Calculated properties

With HSE06 on r2SCAN geometries, we obtain for a Zn atom (bonded to 3 O and 1 H; to 3 O without the defect; 1.89 Å from the defect) at an O vacancy holding two H (charge 0; as two H on metals; the missing O was bonded to 2 In and 1 Ga; nearest metals Ga at 1.8 Å, In at 2.3 Å, Zn at 2.8 Å, In at 2.9 Å and Zn at 3.5 Å) in a-InGaZnO₄ (cooling rate 270 K/ps) (remark: such values missed their lab check; a learned potential made the glass; includes a lasting rearrangement of the glass) a ⁶⁷Zn C_Q of 44.5 MHz.
Calculations on the reaction O-H* + SiH2I2 → O-SiH2I* + HI on model SiOCH: methylated a-SiO₂, 2.8 Si-CH₃ nm⁻², 1.4 OH nm⁻² (1.45 nm² cell) with r2SCAN+rVV10 (remark: this method missed its lab check on barriers; one patch of a glass that a learned potential made; the slab may have a lower form) yield an activation energy from the adsorbed state of 0.83 eV and a transition-state energy relative to the separated reactants of 0.27 eV.
Calculations on a (001)-oriented MoSi₂ surface [I4/mmm, #139] (outer planes as cut: Si/Si/Mo/Si at depths of 0.0/1.3/2.6/3.9 Å, axes: 3.2 × 3.2 × 7.9 Å) with r2SCAN+rVV10//rev-vdW-DF2 (remark: not checked against measurements) yield a work function of 5.35 eV. Measurements on MoSi2 (I4/mmm) find a work function of 4.5 eV (approximate mid-value of reported values).
With DD-r2SCAN, we obtain for the Va_{O}-Sn_{Hf} complex in baddeleyite-type HfO₂ (on the O site with 3 Hf neighbours at a mean 2.08 Å, net spin 0 μB at charge +2 and 1 μB at charge +1, in a metastable form at charge +2) (remark: one charge is never the lowest (negative U); from an extrapolated curve; such barriers missed their lab check, and real ones can be far lower) a classical barrier for electron capture at charge state +2 (configuration-coordinate diagram) of 0.47 eV.